Computed values

1. Tl3TbBi2Te6 (C2/m): r2SCAN+rVV10 energy spacing of the two uppermost valence bands 0.75 eV
2. triclinic C<sub>16</sub>H<sub>24</sub>B<sub>2</sub>P<sub>2</sub> (P-1): r2SCAN+rVV10 energy spacing of the two uppermost valence bands 0.16 eV
3. monoclinic C<sub>2</sub>H<sub>8</sub>N<sub>10</sub>O<sub>4</sub> (P2<sub>1</sub>/c): r2SCAN+rVV10 energy spacing of the two uppermost valence bands 0.00 eV
4. RbK₂BiSe₃ (P2₁3): r2SCAN+rVV10 energy spacing of the two uppermost valence bands 0.00 eV
5. zircon-type PbThV<sub>2</sub>O<sub>8</sub> (I-4m2): r2SCAN energy spacing of the two uppermost valence bands 1.10 eV
6. monoclinic C<sub>34</sub>H<sub>20</sub> (C2): r2SCAN+rVV10 energy spacing of the two uppermost valence bands 0.77 eV
7. tetragonal Mg<sub>10</sub>PtBi<sub>4</sub> (I4/m): r2SCAN+rVV10 energy spacing of the two uppermost valence bands 0.00 eV
8. C13H13BrN2O4 (P-1): r2SCAN+rVV10 energy spacing of the two uppermost valence bands 0.00 eV
9. cubic Au<sub>3</sub>VSe<sub>4</sub> (P-43m): r2SCAN+rVV10 energy spacing of the two uppermost valence bands 0.00 eV
10. C18H8Cl4O2 (C2/c): r2SCAN+rVV10 energy spacing of the two uppermost valence bands 0.00 eV
11. monoclinic CsTl<sub>2</sub>NbF<sub>8</sub> (P2/m): r2SCAN energy spacing of the two uppermost valence bands 0.68 eV
12. triclinic C<sub>18</sub>H<sub>12</sub>N<sub>6</sub>NiS<sub>4</sub> (P-1): r2SCAN+rVV10 energy spacing of the two uppermost valence bands 0.83 eV
13. monoclinic Cs<sub>3</sub>InSe<sub>3</sub> (C2/m): r2SCAN+rVV10 energy spacing of the two uppermost valence bands 0.00 eV
14. MgCd3Te4 (I-42m): r2SCAN+rVV10 energy spacing of the two uppermost valence bands 0.00 eV
15. orthorhombic ZnPbP<sub>14</sub> (Pnma): r2SCAN energy spacing of the two uppermost valence bands 0.07 eV
16. K5AuSb2 (R-3m): r2SCAN+rVV10 energy spacing of the two uppermost valence bands 0.00 eV